First-principles data

InGaZnO4 (space group P2/m), Al on Zn's site next to a vacancy of Zn, Ga and Zn ordered in rows, charge 0, spin 1/2, about C1 symmetry, nucleus: Ga with 4 O at 1.87 to 1.88 Å, 2.36 Å from the atom with the most spin; r²SCAN on HSE06 geometries (remark: this charge is never the stable one; the isotropic part lacks core polarization; in a test radical the isotropic part was over 25% off the all-electron value); gallium-69 contact hyperfine constant: -67.8 MHz; b(⁶⁹Ga) (axial hf term, A∥ = a + 2b): 1.09 MHz
the reaction Al(CH3)2Cl* → Al(CH3)2* + Cl* on Al-terminated Al3Ti(110); harmonic transition-state theory on r²SCAN+rVV10//rev-vdW-DF2 (remark: the same calculation in rev-vdW-DF2 missed its lab check on barriers; an adsorbate has partly split; only an estimate, as no saddle converged); 200 °C forward rate constant, log10(k/s⁻¹): 13.0; 300 °C forward rate constant, log10(k/s⁻¹): 13.1; 400 °C forward rate constant, log10(k/s⁻¹): 13.1
Zr in place of one Si atom 6.1 Å below the Si-terminated CoSi2(111) surface; r²SCAN+rVV10 on rescaled rev-vdW-DF2 geometries (remark: the same calculation in rev-vdW-DF2 missed its lab check on pure metals; the thin clean slab is slightly more stable with its upper planes slid); reaction energy ΔE for host + Zr(s) → Zr-substituted host + Si(s): 0.75 eV
Hf in place of Al at the 180° domain wall on (10-10) in wurtzite AlN, the zigzag inversion boundary IDB*, at +2% biaxial strain across the polar axis, charge +1, one defect per 93 Å² of wall, wall moving held flat; LDA on r²SCAN+rVV10 geometries (remark: not checked against measurements); intrinsic domain-wall motion barrier (no defect) for the same wall area: 2.367 eV
Ga2O3 in the amorphous state, O atom (bonded to 3 Ga at 1.87 to 1.88 Å), defect-free, quenched sample 2; r²SCAN with semicore states (remark: such values missed their lab check; a learned potential made the glass); ¹⁷O quadrupole coupling C_Q (eQV_zz/h): 5.68 MHz
gaseous TiCp(OMe), name: (cyclopentadienyl)(methoxo)titanium; r²SCAN-D4//ωB97X-D3(BJ) (remark: the singlet is spin-contaminated, so the true gap is probably about twice this); S–T gap E_singlet − E_triplet (without ZPVE): 0.34 eV
AlMe2(OiPr) adsorbed on bare Si(100), with buckled dimers (p(2×2)), coverage 0.85 per nm², intact; HSE06-D3//r²SCAN+rVV10 (remark: the same calculation in r2SCAN+rVV10 missed its lab check; counts from the monomer, though the vapour can be largely dimers; at best metastable, as a reacted form is lower in r2SCAN+rVV10); adsorbate binding energy E_b (more negative = stronger binding): -2.95 eV
P_Ru substitution at the Σ3 (112)[1-10] STGB in CsCl-type RuAl, 2.29 solute atoms per nm²; r²SCAN + Landauer transport (remark: this method missed its lab check on pure metals' clean boundaries; the solute changed the boundary's structure; may not be converged); change in specific resistance relative to the clean grain boundary: 0.642 fΩ m²; specific resistance: 1.30 fΩ m²; mean reflection coefficient for electrons: 64.0 %; areal Landauer conductance: 0.4929 ×10¹⁵ S/m²
AlN, layered hexagonal, buckling suppressed by constraint, B dopant on 4.17% of cation sites, clamped to the wurtzite phase's (0001) plane at +1% biaxial strain, one quasi-random Al46B2N48 cell; HSE06 on r²SCAN+rVV10 geometries (remark: not checked against measurements); relative energy (wurtzite film = 0): 355.1 meV per formula unit
HfHNCl adsorbed on Hf/N-terminated HfN(100); rev-vdW-DF2; shortest adsorbate-to-substrate Hf–N bond distance: 2.11 Å; minimum Hf-Hf bond length between adsorbate and surface: 2.98 Å; shortest adsorbate-to-substrate Cl–Hf bond distance: 2.69 Å; shortest adsorbate-to-substrate H–Hf bond distance: 2.07 Å; shortest adsorbate-to-substrate N–Hf bond distance: 2.01 Å; length of the Hf–Cl bond in the adsorbed state: 2.53 Å
hexagonal close-packed Re; PBEsol + Boltzmann transport with electron-phonon scattering (remark: the same calculation in r2SCAN missed its lab check on Hall coefficients for a constant mean free path; the lattice has imaginary phonons at 295 K in one or more functionals); ordinary low-field Hall coefficient R_H for B ∥ a at 295 K (negative for electrons): 1.86 ×10⁻¹⁰ m³/C; ordinary weak-field Hall coefficient at 295 K with the field along the c axis (negative for electron-like carriers): 2.28 ×10⁻¹⁰ m³/C; ordinary Hall coefficient R_0 in the weak-field limit at 295 K, averaged over directions (negative for electron-like carriers): 2.00 ×10⁻¹⁰ m³/C; phonon-limited μ_H at 295 K (from directional averages): 16 cm²/Vs
native oxide of Co metal (wurtzite CoO(0001) model, 5.7 bridging OH groups per nm²), reaction O-H* + HfCp(OMe)3 → O-Hf(C5H5)(OMe)2* + MeOH (HfCp(OMe)3 = (cyclopentadienyl)trimethoxohafnium), 1.40 nm² cell; r²SCAN+rVV10 (remark: this method missed its lab check on barriers; includes a rearrangement of the surface); activation barrier from the adsorbed state: 0.36 eV
interstitial O in amorphous In-Ga-Zn oxide (In:Ga:Zn = 2:1:3), at a site where it rests at charge 0 as a peroxide ion, with O bonded to Zn at 1.95 Å, Zn at 1.97 Å, Zn at 2.43 Å, and O bonded to Zn at 1.95 Å, In at 2.22 Å; HISS (remark: a learned potential made the glass; not checked against measurements, and a related check on crystals missed; a single hole may be bound too weakly; one site in one model; a lower form of another sort isn't counted); charge-state transition level (0/1-) under the CBM: -0.10 eV; charge-state transition level (1-/2-) under the CBM: 2.03 eV; acceptor ionization energy (0/1-): 3.25 eV; charge-state transition level (1-/2-) referenced to the VBM: 1.12 eV
clean (111) surface of copper, reaction C2H5* + H2O → C2H6 + OH* at a full inhibitor layer of iodoethane (bound by EtI → C2H5* + I*; 2.7 per nm²), 1.48 nm² cell, gas at 10 Pa; transition-state theory on rev-vdW-DF2//r²SCAN+rVV10 (remark: r2SCAN+rVV10 missed its lab check on layers' densities and losses); base-10 logarithm of the per-site net rate in s⁻¹ at 150 °C, assuming no competing reactions: -4.3; base-10 logarithm of the per-site net rate in s⁻¹ at 250 °C, assuming no competing reactions: -3.2; base-10 logarithm of the per-site net rate in s⁻¹ at 350 °C, assuming no competing reactions: -2.5; base-10 logarithm of the per-site net rate in s⁻¹ at 450 °C, assuming no competing reactions: -2.0
BCl2 adsorbate on Rh(111); optB88-vdW//rev-vdW-DF2 (remark: the same calculation in rev-vdW-DF2 missed its lab check); formation energy relative to HCl(g), BH3(g) and H2(g): -3.21 eV
AlN in the flat-layer P6_3/mmc-type hexagonal structure (planarity imposed), with Zn on 25% and Ta on 12.5% of cation sites, stress-free, one quasi-random Al30Zn12Ta6N48 cell; HSE06 on r²SCAN+rVV10 geometries (remark: not checked against measurements); valence band offset relative to the wurtzite phase (anion-aligned): -0.08 eV; CBM offset from the wurtzite phase with alignment at the anions: -0.53 eV
amorphous SiO2 with 4.1 OH per nm², reaction [C2F3O2]* + Ru(EtCp)2 → EtCp* + [C2F3O2]Ru(EtCp) (Ru(EtCp)2 = bis(ethylcyclopentadienyl)ruthenium) at a full inhibitor layer of CF3COOH (bound by CF3COOH + OH* → C2O2F3* + H2O; 3.4 per nm²), less one molecule per cell,, 1.45 nm² cell; rev-vdW-DF2//r²SCAN+rVV10 (remark: not checked against measurements; one patch of a glass that a learned potential made; the separated products may be too high; the slab has a lower form); reaction energy to the fully separated products, referenced to the separated reactants: 2.59 eV
reaction cyclo[C(CH2CH3)CH2CH2CHCH]* → EtCpH* + H* on Si-terminated NiSi2(111), EtCpH: 1-ethylcyclopentadiene; RPBE//rev-vdW-DF2 (remark: the barrier may be too low, as DFT didn't follow the whole path); forward activation barrier from the adsorbed reactant: 1.36 eV
gaseous Ti(NEtMe)3, name: tris(ethylmethylamido)titanium; ωB97X-D3(BJ); Hirshfeld atomic charge of Ti: 0.43 e; Hirshfeld charge on each ethylmethylamido ligand: -0.14 e; Hirshfeld spin population on the Ti atom: 0.96; Hirshfeld spin population on each ethylmethylamido ligand: 0.02
cassiterite (SnO2), Ga_{Sn} center, charge -1, no free-carrier scattering, 1e20 defects/cm³; PBEsol (partly with r²SCAN force constants) + T-matrix and Boltzmann transport (remark: the same calculation in r2SCAN missed its lab check on dopants that give free carriers; the defect's scattering is probably a little low); average phonon-defect scattering rate at 1.5 THz: 0.50 ns⁻¹; average phonon-defect scattering rate at 2 THz: 1.6 ns⁻¹; average phonon-defect scattering rate at 3 THz: 13 ns⁻¹; average phonon-defect scattering rate at 4 THz: 28 ns⁻¹; average phonon-defect scattering rate at 6 THz: 13 ns⁻¹; average phonon-defect scattering rate at 8 THz: 22 ns⁻¹
amorphous oxide of In and Ga in the atomic ratio 1:5, Ga atom (bonded to 5 O; 3.99 Å from the defect) at interstitial H (charge +1; as a hydroxyl; nearest metals Ga at 2.4 Å, Ga at 2.5 Å, In at 2.5 Å, Ga at 2.8 Å and Ga at 2.9 Å); DFT-r2SCAN (remark: such values missed their lab check; a learned potential made the glass); ⁷¹Ga quadrupolar coupling constant C_Q: -15.9 MHz; EFG asymmetry parameter η: 0.13
YRh3B2 (space group P6/mmm), r2SCAN structure; r²SCAN + spin-orbit coupling + Boltzmann transport with a constant mean free path (remark: not checked against measurements); orbital magnetoresistance with the field perpendicular to the current (three-axis average, field × mean free path = 100 T nm): 1.2 %; orbital magnetoresistance with the field perpendicular to the current (three-axis average, field × mean free path = 1000 T nm): 45 %; orbital Δρ/ρ (B ∥ I, three-axis average, Bℓ = 100 T nm): 0.53 %; orbital Δρ/ρ (B ∥ I, three-axis average, Bℓ = 1000 T nm): 14 %
atomic hydrogen incorporated interstitially just below the (111)-oriented Pt surface, the most weakly bound atom of an adsorbed layer of 14.8 H atoms/nm² (7 per cell), with the others left on the surface, most stable site 2.15 to 4.3 Å deep; BEEF-vdW on rescaled rev-vdW-DF2 geometries (remark: the same calculation in rev-vdW-DF2 missed its lab check on pure metals); relative energy (on-surface hydrogen taken as zero): 0.71 eV
amorphous phase of In-Ga-Zn-O with 1:3:2 cation stoichiometry, O atom (bonded to 2 Ga and 1 Zn; 3.00 Å from the defect) at interstitial H (charge -1; as H on metal; nearest metals In at 1.8 Å, Zn at 2.2 Å, Zn at 2.9 Å, Zn at 2.9 Å and Ga at 3.1 Å); DFT-r2SCAN (remark: such values missed their lab check; a learned potential made the glass; usually not the lowest form at this charge; includes a lasting rearrangement of the glass); ¹⁷O quadrupole coupling C_Q (eQV_zz/h): 5.96 MHz; EFG asymmetry parameter η: 0.16
Mo(CO)* → Mo* + CO* on the Mo(110) surface; RPBE//rev-vdW-DF2 (remark: this method puts whole depositions too far uphill); energy of reaction with all species adsorbed separately: 0.12 eV
clean (0001) surface of ruthenium, reaction HfCp(NMe2)3 → C11H22HfN3* + H* (by C-H scission; HfCp(NMe2)3 = (cyclopentadienyl)tris(dimethylamido)hafnium) at a full inhibitor layer of trimethoxy(propyl)silane (bound by Si(nPr)(OMe)3 → SiC6H15O3* + ½ H2; 1.9 per nm²), less one molecule per cell,, 1.57 nm² cell; rev-vdW-DF2//r²SCAN+rVV10 (remark: not checked against measurements); energy of the transition state with respect to the separated reactants: -1.02 eV; activation barrier from the adsorbed state: 0.69 eV; change in transition-state energy on inhibition, inhibited minus uninhibited, most favourable site on each surface: 1.31 eV; reaction energy with the products still adsorbed, referenced to the separated reactants: -1.77 eV
4H-SiC, C_{i}–Al_{Si}, 4H polytype, charge 0, spin 1/2, on the quasi-cubic site of Si, about Cs symmetry, nucleus: C with 4 Si at 1.86 to 1.90 Å, 3.02 Å from the atom with the most spin, mean of 2 alike; r²SCAN on HSE06 geometries (remark: in a test radical the isotropic part was over 25% off the all-electron value); carbon-13 contact hyperfine coupling: 11.1 MHz; dipolar part of the ¹³C hyperfine interaction, (A∥ − A_iso)/2: 2.02 MHz
Si(OH)(OtBu)3 adsorbed on hydroxylated α-Al2O3(0001), with 15.3 bridging OH per nm², coverage 0.73 per nm², intact; r²SCAN+rVV10; substrate deformation energy E_def,sub: 0.11 eV; molecular deformation energy on adsorption: 0.19 eV; E_int between the deformed adsorbate and surface: -1.82 eV; nonlocal correlation contribution to the adsorption energy (dispersion): -0.72 eV
dissociation of adsorbed Al(CH3)I2 into adsorbed AlI2 and CH3 on the Al-terminated Al3Ta(110) surface; rev-vdW-DF2 (remark: this method puts whole depositions too far uphill); energy of reaction with all species adsorbed separately: 0.48 eV
AlN (wurtzite), Gd content 33.3% of cation sites, (0001) film at +2% biaxial strain, one quasi-random Al32Gd16N48 cell; DFT-r2SCAN (remark: the same calculation in HSE06 missed its lab check; 4f levels left out); calculated E_gap (counting any defect levels): 2.80 eV
amorphous In-Ga-Zn oxide (In:Ga:Zn = 1:1:2), O atom (neighbours Ga at 1.91 Å (which has 4 O), Zn at 2.01 Å (4 O), Zn at 2.06 Å (3 O), In at 2.19 Å (4 O); 2.62 Å from the defect) at an O vacancy holding one H (charge +1; as H on metal; the missing O was bonded to 2 In and 2 Zn; nearest metals Zn at 1.8 Å, In at 2.1 Å, In at 2.3 Å, Zn at 2.5 Å and In at 3.1 Å); r²SCAN ΔSCF (remark: not checked against measurements; a learned potential made the glass; without the cell's charged background, about 0.2 eV higher per unit of positive charge); O 1s chemical shift in binding energy, referenced to the average of all O sites in the defect-free film: 0.75 eV
an extra Co atom in hydrogenated amorphous silicon nitride (SiN:H) with 20% H, mean over cells' lowest sites; PBEsol on r²SCAN geometries (remark: not checked against measurements; the glass is a bond-switching model; this method may prefer other sites); acceptor ionization energy (0/1-): 1.71 eV